formula; case; method; remark; result
amorphous In-Ga oxide (In:Ga = 1:5); "O atom (bonded to 1 In and 2 Ga; 3.54 Å from the defect) at interstitial H (charge +1; as a hydroxyl; nearest metals Ga at 2.4 Å, Ga at 2.5 Å, In at 2.7 Å, Ga at 2.8 Å and Ga at 3.0 Å)"; HSE06 on r2SCAN geometries; "such values missed their lab check; a learned potential made the glass"; quadrupole coupling C_Q of ¹⁷O -4.49 MHz
amorphous multicomponent oxide with In, Ga and Zn cations in a mole ratio of 1:1:2; "O atom (bonded to 1 In and 3 Zn; 2.69 Å from the defect) at interstitial H (charge -1; as H on metal; nearest metals In at 1.8 Å, In at 2.0 Å, In at 2.9 Å, Zn at 3.0 Å and Zn at 3.0 Å)"; r²SCAN; "such values missed their lab check; a learned potential made the glass; usually not the lowest form at this charge; includes a lasting rearrangement of the glass"; "quadrupole coupling C_Q of ¹⁷O 1.98 MHz; field-gradient asymmetry η 0.36"
amorphous-phase InGaZnO4; "O atom (bonded to 2 In and 1 Ga; 3.04 Å from the defect) at an O vacancy (charge +2; the missing O was bonded to 2 In and 1 Zn; nearest metals In at 2.2 Å, Ga at 2.4 Å, Zn at 2.7 Å, Ga at 3.0 Å and In at 3.0 Å)"; HSE06 on r2SCAN geometries; "such values missed their lab check; a learned potential made the glass"; quadrupole coupling C_Q of ¹⁷O 6.11 MHz
amorphous-phase Ga2O3; "O atom (bonded to 3 Ga; 3.11 Å from the defect) at an O vacancy holding one H (charge +1; as H on metal; the missing O was bonded to 3 Ga; nearest metals Ga at 1.7 Å, Ga at 2.0 Å, Ga at 2.0 Å, Ga at 2.9 Å and Ga at 3.1 Å)"; HSE06 on r2SCAN geometries; "such values missed their lab check; a learned potential made the glass"; quadrupole coupling C_Q of ¹⁷O 6.13 MHz
a-InZnO (In:Zn = 1:1); "O atom (bonded to 3 In; to 4 In without the defect; 3.81 Å from the defect) at interstitial H (charge -1; as a hydroxyl; nearest metals In at 2.6 Å, In at 2.6 Å, Zn at 2.7 Å, In at 2.7 Å and Zn at 2.7 Å)"; HSE06 on r2SCAN geometries; "such values missed their lab check; a learned potential made the glass; the structure isn't a minimum in HSE06; it may ionize in a larger cell; metals trap two of the electrons, and in HSE06 such forms are almost never as stable as charge +1; includes a lasting rearrangement of the glass"; quadrupole coupling C_Q of ¹⁷O 2.40 MHz
amorphous multicomponent oxide with In, Ga and Zn cations in a mole ratio of 5:1:3; "O atom (bonded to 2 In and 2 Zn; 3.35 Å from the defect) at an O vacancy (charge 0; the missing O was bonded to 2 In and 2 Zn; nearest metals Zn at 1.7 Å, Zn at 1.8 Å, In at 2.4 Å, In at 2.7 Å and Zn at 2.7 Å)"; HSE06 on r2SCAN geometries; "such values missed their lab check; a learned potential made the glass"; quadrupole coupling C_Q of ¹⁷O -2.73 MHz
amorphous multicomponent oxide with In, Ga and Zn cations in a mole ratio of 10:1:1; "O atom (bonded to 2 In and 1 Ga; to 2 In, 1 Ga and 1 Zn without the defect; 3.13 Å from the defect) at an O vacancy (charge +2; the missing O was bonded to 3 In; nearest metals In at 2.4 Å, In at 2.6 Å, In at 2.9 Å, In at 2.9 Å and Zn at 3.2 Å)"; HSE06 on r2SCAN geometries; "such values missed their lab check; a learned potential made the glass; the sign means little, as η is near 1"; quadrupole coupling C_Q of ¹⁷O 4.72 MHz
amorphous multicomponent oxide with In, Ga and Zn cations in a mole ratio of 4:1:1; O atom (bonded to 3 In at 2.06 to 2.17 Å), defect-free, melt-quenched sample 2; r2SCAN with semicore states; "such values missed their lab check; a learned potential made the glass"; quadrupole coupling C_Q of ¹⁷O 4.82 MHz
amorphous multicomponent oxide with In, Ga and Zn cations in a mole ratio of 3:1:2; O atom (bonded to 3 In and 1 Zn at 1.99 to 2.20 Å), defect-free, melt-quenched sample 1; r²SCAN; "such values missed their lab check; a learned potential made the glass"; "quadrupole coupling C_Q of ¹⁷O -1.84 MHz; field-gradient asymmetry η 0.54"
amorphous In-Ga oxide (In:Ga = 1:1); "O atom (bonded to 3 In and 1 Ga; 3.54 Å from the defect) at interstitial H (charge -1; as H on metal; nearest metals Ga at 1.6 Å, Ga at 2.0 Å, Ga at 2.8 Å, In at 3.2 Å and In at 3.2 Å)"; LAK on r2SCAN geometries; "such values missed their lab check; a learned potential made the glass; usually not the lowest form at this charge"; quadrupole coupling C_Q of ¹⁷O -2.21 MHz
amorphous multicomponent oxide with In, Ga and Zn cations in a mole ratio of 1:3:2; "O atom (bonded to 1 In, 1 Ga and 1 Zn; 3.20 Å from the defect) at interstitial H (charge -1; as a hydroxyl; nearest metals Ga at 2.4 Å, Ga at 2.5 Å, Zn at 2.6 Å, Zn at 2.7 Å and In at 2.8 Å)"; r²SCAN; "such values missed their lab check; a learned potential made the glass; metals trap two of the electrons, and in HSE06 such forms are almost never as stable as charge +1"; "quadrupole coupling C_Q of ¹⁷O 3.17 MHz; field-gradient asymmetry η 0.30"
amorphous multicomponent oxide with In, Ga and Zn cations in a mole ratio of 1:3:6; "O atom (bonded to 1 Ga and 2 Zn; 3.02 Å from the defect) at an O vacancy holding one H (charge +1; as H on metal; the missing O was bonded to 2 Ga and 2 Zn; nearest metals Ga at 1.9 Å, Zn at 2.1 Å, Zn at 2.5 Å, Ga at 3.0 Å and Zn at 3.1 Å)"; r²SCAN; "such values missed their lab check; a learned potential made the glass"; "quadrupole coupling C_Q of ¹⁷O 5.55 MHz; field-gradient asymmetry η 0.48"
a-InGaO (In:Ga = 2:1); "O atom (bonded to 3 In and 1 Ga; 2.84 Å from the defect) at an O vacancy holding one H (charge +1; as H on metal; the missing O was bonded to 2 In and 1 Ga; nearest metals In at 2.0 Å, In at 2.1 Å, Ga at 2.8 Å, In at 3.1 Å and Ga at 3.2 Å)"; r²SCAN; "such values missed their lab check; a learned potential made the glass; includes a lasting rearrangement of the glass"; "quadrupole coupling C_Q of ¹⁷O 2.32 MHz; field-gradient asymmetry η 0.65"
amorphous multicomponent oxide with In, Ga and Zn cations in a mole ratio of 2:2:1; "O atom (bonded to 1 In, 1 Ga and 1 Zn; 1.69 Å from the defect) at interstitial H (charge +1; as a hydroxyl; nearest metals Ga at 2.3 Å, Ga at 2.5 Å, Zn at 2.6 Å, In at 2.7 Å and Zn at 3.2 Å)"; HSE06 on r2SCAN geometries; "such values missed their lab check; a learned potential made the glass"; quadrupole coupling C_Q of ¹⁷O 4.39 MHz
amorphous multicomponent oxide with In, Ga and Zn cations in a mole ratio of 1:1:4; "O atom (bonded to 2 In and 1 Ga; to 3 In and 1 Ga without the defect; 2.18 Å from the defect) at an O vacancy (charge +2; the missing O was bonded to 1 In, 1 Ga and 1 Zn; nearest metals Ga at 1.9 Å, In at 2.1 Å, Zn at 2.3 Å, Zn at 3.2 Å and Zn at 3.3 Å)"; HSE06 on r2SCAN geometries; "such values missed their lab check; a learned potential made the glass; includes a lasting rearrangement of the glass"; quadrupole coupling C_Q of ¹⁷O 4.37 MHz
amorphous multicomponent oxide with In, Ga and Zn cations in a mole ratio of 2:1:1; O atom (bonded to 2 In and 1 Zn at 1.96 to 2.10 Å), defect-free, melt-quenched sample 2; r²SCAN; "such values missed their lab check; a learned potential made the glass"; "quadrupole coupling C_Q of ¹⁷O 2.86 MHz; field-gradient asymmetry η 0.35"